An O atom (neighbours Ga at 1.82 Å (which has 4 O), Zn at 1.89 Å (4 O), Zn at 1.94 Å (4 O)) in amorphous In-Ga-Zn-O (In:Ga:Zn = 1:1:4) (defect-free, quenched sample 4, 1 eV broadening, energy scale calibrated to ZnO's measured peak) was studied in LAK with a full core hole on r2SCAN geometries (remark: not checked against measurements; a learned potential made the glass), where its O K-edge XAS peak cross-section (1st of 2 peaks) equals 1.06 Mb and its σ_abs at O K-edge peak 2 of 2 equals 0.73 Mb.

Within transition-state theory on rev-vdW-DF2//r2SCAN+rVV10, the reaction [C2H3O2]* + MoCl5 → Cl* + [C2H3O2]MoCl4* at a full inhibitor layer of acetic acid (bound by AcOH + OH* → C2H3O2* + H2O; 4.1 per nm²), less one molecule per cell, on amorphous TiO₂ surface bearing 4.1 OH groups per nm² (1.46 nm² cell, gas at 10 Pa) (remark: not checked against measurements; an unconfirmed saddle; one patch of a glass that a learned potential made; other bonds change too; the product can fall back, so it assumes a further step that takes 1 s; with estimated vibrations) is found to have a lg(r_net / s⁻¹) per site, competing pathways excluded, T = 250 °C of -9.8, a lg(r_net / s⁻¹) per site, competing pathways excluded, T = 400 °C of -10.7 and a lg(r_net / s⁻¹) per site, competing pathways excluded, T = 550 °C of -11.3.

acetylacetone (enol) adsorbed on bare β-Mo2N(001) (coverage 0.69 per nm², intact) was studied in rev-vdW-DF2 (remark: the surface is metastable, as it has a lower form), where its closest bonding distance of adsorbate O to surface Mo equals 2.08 Å.

Within HSE06 ΔSCF on r2SCAN+rVV10 geometries, a C atom (in CH3O3S; bonded to 3 H and S) of reacted MeSO3H (split into CH3O3S (on Si) and H (on O)) on dehydrated a-SiO₂ surface carrying free OH groups (1.4 per nm²) alongside strained, exposed Si atoms (coverage 0.69 per nm²) (remark: not checked against measurements; one small patch, and a learned potential made the glass; the surface is metastable, as it has a lower form; other products may be lower) is found to have a C 1s core-level shift relative to C bonded to 3 H and S in gas-phase MeSO3H of 0.08 eV.

Vacancy-mediated migration of Na in moly disilicide in I4/mmm (on Si's site, paired with a vacancy of Si) was studied in DFT (r2SCAN) (remark: not checked against measurements; activation energies built on it missed their lab check), where its E_m in the (001) plane equals 1.05 eV, its upper limit on the migration energy for diffusion in all three dimensions equals 1.86 eV and its energy of the highest solute–vacancy exchange transition state above the lowest-energy solute–vacancy pair equals 0.24 eV.

Within DFT (r2SCAN), F-43m GaAs with [Be_Ga] = 1.4×10²¹ cm⁻³ (6.25% of Ga sites) (periodic array of neutral dopants, at the undoped r2SCAN lattice, no spin-orbit coupling) (remark: the same calculation in HSE06 missed its lab check) is found to have an optical band gap widening of 0.708 eV, an optical effective mass of the valence-band holes of 0.445 m₀ and an unscreened Drude plasma energy of 2.06 eV.

Within DFT (PBEsol), m-HfO₂ (space group P21/c) with substitutional La at 3.12% and Al at 3.12% of cation sites plus charge-compensating vacancies at 1.56% of O sites (stress-free, one quasi-random Hf30LaAlO63 cell) (remark: not checked against measurements) is found to have a min(a_pc, b_pc, c_pc) of 5.101 Å, an intermediate edge length of the pseudocubic cell of 5.168 Å and a longest edge of the pseudocubic cell of 5.284 Å.

The band of the antisymmetric deformation of CH3 bonded to Si (6 modes per cell) at the reacting site after the step O-H* + SiMe3(NMe2) → O-SiMe3* + HNMe2 on hydroxylated (0001) surface of wurtzite ZnO with 5.6 bridging OH groups per nm² (1.1 nm² cell) was studied in rev-vdW-DF2 (remark: such values missed their lab check in r2SCAN+rVV10; the slab has an unscreened polarization field; the product may have lower forms), where its intensity-weighted ⟨ν̃_harm⟩ equals 1409 cm^-1.

Within RPBE//r2SCAN+rVV10, the reaction N(surface) + 3/2 Cl2(g) → 3 Cl(surface) + 1/2 N2(g) on GaN(101̄0) from a bare start, with 1.0 N per nm² substituted, each by 3 Cl (0.99 nm² cell) (remark: not checked against measurements) is found to have a cumulative average reaction energy up to this coverage, starting from zero of -5.39 eV.

Within PBEsol + Boltzmann transport, the aluminum-terminated CsCl-type NiAl(111) surface after adsorption of one fluorine atom per cell (128 Å² surface cell) (remark: the same calculation in r2SCAN missed its lab check on pure metals) is found to have a 1 − p, with p the Fuchs specularity parameter (0 for specular reflection) of 0.726, a thickness-normalized surface resistivity contribution, Δρ·t per surface, thick film of 11.37 μΩ cm nm, a diffuse scattering cross section per defect of -5.0 Å² and a surface-defect resistivity increase times thickness, referred to the clean surface, per 1 nm⁻² of defects of -0.77 μΩ cm nm.

Within r2SCAN + Boltzmann transport, L10 PdCd (remark: this method missed its lab check) is found to have an electrical resistivity due to phonon scattering at 373 K, current along a of 5.50 μΩ cm, a c-axis phonon-limited resistivity at 373 K of 2.82 μΩ cm and a ρ_ph,avg at 373 K (average over directions) of 4.18 μΩ cm.

a Si dangling bond (backed by one Ge, one O and one Si) near the interface of SiO2 on Si0.5Ge0.5(001) strained to Si (0.7 Å into the Si0.5Ge0.5 from interface 2, total charge 0, reaction: Si• + H2 → Si-H + H) was studied in DFT (r2SCAN) (remark: one path at one site in one model; the released atom ends up bonded, not free; the same calculation in HSE06 missed its lab check), where its ΔE_IS vs. DB⁰ + H₂(g) equals 0.52 eV, its energy at the top of the minimum-energy path relative to the unreacted neutral dangling bond and isolated H₂ equals 0.92 eV and its reaction energy ΔE_r with non-interacting reactants and non-interacting products equals 1.32 eV.